SCAN predicts that NiPtSi4 (space group P4/mmm) has a density of states N(E) averaged over approximately E_F ± 0.4 eV of 0.247 states/eV per atom and a mixing energy relative to NiSi2 and PtSi2 in the Fm-3m structure of 29.60 meV per atom.
PBEsol gives the (001) surface plane of orthorhombic TaCuGe (space group Pnma, #62) (slab thickness = 11.1 Å) a work function Φ of 4.31 eV.
r2SCAN predicts that Pt4CuAl7 (space group R3m) has a lattice parameter along the a axis of 4.155 Å and a lattice parameter c of 40.83 Å.
r2SCAN gives the (100) surface plane of tetragonal KLiZnTe2 (space group I-4m2, #119) (slab thickness = 13.0 Å) a valence band maximum below the vacuum level of 4.49 eV.
PBEsol+DMFT predicts that the (110) surface plane of tetragonal Zr2Ti2VN5 (space group I4mm, #107) (slab thickness = 4.4 Å) has a maximum long-time d-shell magnetic moment in the paramagnetic phase of 0.943 Bohr magnetons, a largest instantaneous d-electron local moment of 1.980 Bohr magnetons and a quasiparticle mass renormalization of 1.573.
r2SCAN+rVV10 gives an isolated sheet of monoclinic TaCo2Te3 (space group P2_1/m, #11) (2L) a net magnetization of 0.41 Bohr magnetons per atom.
r2SCAN+rVV10 predicts that a neutral I interstitial in trigonal NaNiO6I (space group P312, #149) (27-atom simulation cell) has a computed electronic gap between occupied and empty levels of 0.059 eV.
r2SCAN gives the (010) surface of YAlN2 (space group Pna21) (7.0 Å film) an electron affinity of 1.64 eV.